Q: What does AM05 give for the (11$\bar{2}$0) surface of PbCdTe$_2$ (space group R$\bar{3}$m) (9.0 Å film) (remark: doubtful: it includes the strain energy of another functional's geometry)?
A: The surface energy is 0.19 J m-2.

Q: What does DFT (PBE) give for a neutral S-on-W antisite in a sheet of WS2 (36-atom cell)?
A: The electron affinity is 4.78 eV.

Q: What does DFT (PBEsol) give for the (100) surface of TiNbO4 (space group Cmmm) (9.9 Å film)?
A: The DOS near E$_F$ (about ±0.2 eV) is 0.431 states/eV per atom.

Q: What does DFT (PBE) give for In$_3$P$_2$Sb (space group C222)?
A: The VRH shear modulus G is 25.58 GPa, the isotropic Young's modulus in the Voigt–Reuss–Hill (VRH) scheme is 65.47 GPa, the Poisson's ratio (Voigt–Reuss–Hill average) is 0.280 and the Vickers hardness (empirical model) is 3.863 GPa.

Task: estimate the DFT-LDA result for the (11$\bar{2}$0) surface of InGaZnO$_4$ (space group R3m) (8.2 Å film).
Answer: average nearest-neighbor distance ⟨d$_{NN}$⟩ 1.921 Å, extent of the slab's atomic coordinates along the surface normal 6.748 Å and separation of the closest pair of atoms 1.829 Å

Q: What does DFT (PBEsol) give for In$_2$GaSb$_3$ (space group I$\bar{4}$m2)?
A: The formation energy is -0.07 eV/atom.

Task: estimate the DFT (PBE) result for the (10$\bar{1}$0) surface of ordered Hf$_{0.5}$Ti$_{0.5}$N (space group P$\bar{3}$m1) (7.9 Å film) (remark: doubtful: it includes the strain energy of another functional's geometry).
Answer: surface energy 1.61 J m-2

Q: What does r2SCAN meta-GGA give for CdCoC$_2$O$_6$ (space group R$\bar{3}$)?
A: The magnetic moment is 0.30 Bohr magnetons per atom.

Task: estimate the DFT-LDA result for the (010) surface of MgCd$_2$C$_3$N$_6$ (space group C2/m) (15.5 Å film) (remark: doubtful: it includes the strain energy of another functional's geometry).
Answer: surface energy 0.67 J m-2

Task: estimate the revPBE result for the (10$\bar{1}$0) surface of wurtzite GaP (space group P6$_3$mc) (13.5 Å film) (remark: doubtful: it includes the strain energy of another functional's geometry).
Answer: surface energy 0.60 J m-2
In experiments on GaP (F-43m), the surface energy is 2 J/m² (single crystal, (111) face, indentation bend fracture).

Task: estimate the RPBE result for the (100) surface of LaIrSi$_3$ (space group I4mm) (4.3 Å film) (remark: doubtful: it includes the strain energy of another functional's geometry).
Answer: surface energy 1.18 J m-2

Task: estimate the PBE+D3 result for neutral Ga$_\text{In}$ (site 3 of 3) in ordered In$_{0.5}$Ga$_{0.5}$As (space group Amm2) (32-atom cell, from the pure elements) (remark: doubtful: it includes the strain energy of another functional's geometry).
Answer: formation energy -0.25 eV